Simulation summary

Within transition-state theory on optB88-vdW//r2SCAN+rVV10 (no better than guessing on published processes), the initial uptake of tricarbonyl(trimethylenemethane)ruthenium after the inhibitor acetic acid (100 Pa; a layer with a one-molecule gap in each cell wherever it stays) on bare Ru(0001) surface relative to the β-Si3N4(0001) surface with OH and NH densities of 6.0 and 6.0 nm⁻² (precursor at 10 Pa) (remark: r2SCAN+rVV10 missed its lab check on sticking probabilities; first steps on ideal surfaces, not a film's selectivity; the slab has a lower form; this approach missed its lab check on selectivity; uptake on Ru(0001) is rough; uptake on hydroxylated Si3N4 may be too low) is found to have a log10 of the uptake rate on Ru(0001) over that on hydroxylated Si3N4 (150 °C) of -12.6.